Calculations on Cd substituting for Al (CdAl) in ordered Ga0.5Al0.5Sb [P-4m2] (chemically ordered alloy) with DD-RSH-CAM yield a nearest-neighbor Cd-Sb distance (charge state 0) of 2.76 Å, an off-center distance of the Cd dopant, charge state 0 of 0.01 Å, a nearest-neighbor Cd-Sb distance (charge state -1) of 2.77 Å and an off-center distance of the Cd dopant, charge state -1 of 0.01 Å.
Calculations on the (V_O + F) complex near the SiO2/Si0.5Ge0.5(001) interface, Si0.5Ge0.5 relaxed (0.0 angstroms inside the SiO2 (amorphous) from interface 1) with HSE06 (remark: one site in one model; not checked against measurements) yield a passivation reaction energy relative to F2 molecules, with the Fermi level at Si0.5Ge0.5 midgap (negative if exothermic) of -2.93 eV and a reaction energy for defect + HF → passivated defect + 1/2 H2 (negative if exothermic), Fermi level at midgap of Si0.5Ge0.5 of -0.02 eV.
With HSE06, we obtain for the complex formed by an O monovacancy and Ca substituting for Hf (VO–CaHf) in monoclinic hafnia [P21/c] (O sublattice position coordinated by 3 Hf atoms, mean separation 2.08 Å, total spin magnetization 0 μB (charge state +2), 1 μB (charge state +1), metastable state of the +2 defect) (remark: may be a broken-symmetry spin state; one charge is never the lowest (negative U); such energies were too low in their lab check) an Eem^vert (e⁻ capture, initial q = +2) of 4.19 eV.
Calculations on a gain peak (mostly the bend of OH bonded to Hf and Si) in the infrared difference spectrum (after less before, reacting groups only, field normal to the surface, 20 cm-1 line width) of the step O-Hf(C5H5)(OH)2* + H2O → O-Hf(OH)3* + CpH (earlier: HfCp(NMe2)3 binds at O-H and loses NMe2 as HNMe2, then H2O replaces the grafted group's NMe2 with OH, releasing HNMe2 (twice)) on α-cristobalite SiO2(101) with 4.9 single silanols per nm² (1.6 nm² cell) with r²SCAN+rVV10 (remark: not checked against measurements; the product may have lower forms) yield a gain in integrated IR intensity per cell, taken as that of one line of matching height of 250 km/mol.
With HSE06, we obtain for the complex formed by a F interstitial defect and Ga substituting for In (F_i–Ga_In) in bixbyite indium(III) oxide [Ia-3] (charge 0, spin 1/2, on the In site with 6 O at a mean 2.18 Å, about C1 symmetry, nucleus: In with 6 O at 2.12 to 2.32 Å, 2.32 Å from the atom with the most spin) a NQCC of ¹¹⁵In of -138 MHz, a ηQ of 0.80, a Voronoi spin population of the atom of -0.004 electrons, a PAW-sphere s spin population of the atom of -0.002 electrons and a PAW-sphere p spin population of the atom of -0.003 electrons.
Calculations on an O atom (bonded to 2 In and 2 Zn; 3.03 Å from the defect) at an O vacancy with one H 3.2 Å away (charge -1; as H on metal; the missing O was bonded to 1 In, 1 Ga and 2 Zn; the metals nearest to the vacant site are Ga at 1.5 Å, In at 1.9 Å, Zn at 2.2 Å, In at 3.0 Å and In at 3.6 Å) in amorphous oxide with a metal composition of In:Ga:Zn = 2:1:2 with r2SCAN (remark: not checked against measurements; a learned potential made the glass; metals trap two of the electrons, and in HSE06 such forms are almost never as stable as charge +1; without the cell's charged background, about 0.2 eV higher per unit of positive charge; with the core hole its sign may differ) yield an O 1s BE shift (initial state only) vs. mean O BE of the defect-free film of 0.41 eV and an initial-state O 1s core-level shift (CLS) from the same atom's binding energy in the pristine structure of -0.17 eV.
Calculations on the reaction TiCpCl* → TiCl* + (Cp)* on Si/Ti-terminated C54-TiSi2(131) (axes a < b < c) with optB88-vdW//rev-vdW-DF2 (remark: the same calculation in rev-vdW-DF2 missed its lab check; the saddle has no imaginary mode on a rigid slab; the surface itself rearranges; DFT didn't follow the whole path) yield a transition-state energy relative to the adsorbed reactant of 1.27 eV.
Calculations on the reaction 2 MoOCl4(g) + 2 SiH4(g) → MoSi2(s) + MoO2Cl2(g) + 3 Cl2(g) + 4 H2(g) with ωB97M(2) with measured sublimation enthalpies and rev-vdW-DF2's formation energy of the solid (remark: the same calculation in ωB97M-V missed its lab check) yield an enthalpy of reaction at 298 K of 3.60 eV.
Calculations on the gas-phase dissociative electron attachment e⁻ + Ti(MeCp)H3 → Ti(MeCp)H2 + H⁻ with B2GP-PLYP-D3(BJ)//ωB97X-D3(BJ) (remark: not checked against measurements) yield a 0 K thermochemical threshold energy of 1.93 eV.
With LAK on r²SCAN geometries, we obtain for an O atom (bonded to 2 Ga and 1 Zn at 1.85 to 1.96 Å) in amorphous oxide with a metal composition of In:Ga:Zn = 1:4:1 (sample 6, generated by quenching, no defect introduced) (remark: such values missed their lab check; a learned potential made the glass) a ¹⁷O quadrupole coupling constant (C_Q) of 4.27 MHz.
Calculations on the gas-phase reaction MoF6 + PH3 → Mo(PH2)F5 + HF with ωB97X-D3(BJ) yield an entropy of reaction at 298 K and 1 bar of 14.1 J/(mol K) and a change in zero-point energy on reaction of 3.5 kJ mol⁻¹.
Calculations on C on Al's site next to C on O's site in α-Al2O3 [R-3c] (in its lowest form at each charge) with DD-r²SCAN (remark: not checked against measurements) yield an E(−/3−) - E_VBM of 6.89 eV, a ∂(ε(-1/-3) − E_VBM)/∂P of 37 meV/GPa and a linear pressure coefficient of E_CBM − ε(-1/-3) of 13 meV/GPa.
With RPBE, we obtain for an isolated Fe adatom at the B-type step (triangular microfacet) on Ti(0001) (remark: the adatom is metastable, as it's lower once it enters or rearranges the surface; functionals disagree on its spin) an adsorption energy difference between the foot of the step and the terrace (step minus terrace, negative if the step is favored) of -0.596 eV.
With r2SCAN, we obtain for wurtzite ZnO with 16.7% Na and 16.7% B on the cation sublattice (cell and ions relaxed to zero stress, single Zn32Na8B8O48 SQS cell) (remark: not checked against measurements) a c-axis longitudinal acoustic velocity with piezoelectric stiffening of 5.66 km s⁻¹.
Calculations on a Ti interstitial defect (Ti_i) in diamond cubic silicon [Fd-3m] (charge 0, spin 1, about C3v symmetry, nucleus: Si with 4 Si at 2.36 Å, 5.96 Å from the atom with the most spin, mean of 3 alike) with PBEsol on HSE06 geometries (remark: the ground state is unsure) yield a Voronoi spin population of the atom of 0.002 electrons.
Calculations on B on N's site in BN [F-43m] (charge +3, spin 1/2, about C1 symmetry, nucleus: B with 3 N at 1.48 to 1.60 Å and 1 B at 1.67 Å, 1.67 Å from the atom with the most spin) with r²SCAN on HSE06 geometries (remark: this charge is never the stable one) yield a Voronoi spin population of the atom of 0.125 electrons.